Formula, Space group, Functional, Calculated minimum direct band gap [eV]
orthorhombic Pb₂ZrSnO₆, "Pmm2, No. 25", HSE06, 3.458